crystal & space group & system & functional & remark & highest-frequency Γ mode without LO–TO splitting [1/cm] \\
\hline
rock-salt HfN & Fm-3m & -1.5% (001) biaxial strain & PBE & without LO-TO splitting & 525 \\
Sc$_{3}$Ga$_{2}$AlN$_{6}$ & Cm & +0.8% (100) biaxial strain & PBE & without LO-TO splitting & 712 \\
ordered CuIn$_{0.5}$Ga$_{0.5}$O$_{2}$ & P-3m1 & - & LDA & without LO-TO splitting & 744 \\
ZrSi$_{5}$C$_{6}$ & R3 & - & PET-OMAD-S (machine-learned potential) & without LO-TO splitting & 855 \\